* CC(O)CHC(CF2)O adsorbate on Cu(111): rev-vdW-DF2 smallest bond length between C of the adsorbate and Cu of the surface 1.90 angstrom, smallest bond length between O of the adsorbate and Cu of the surface 1.97 angstrom, d_max(C-C) within the adsorbate 1.52 angstrom, d_max(C-O) within the adsorbate 1.29 angstrom, d_max(C-F) within the adsorbate 1.38 angstrom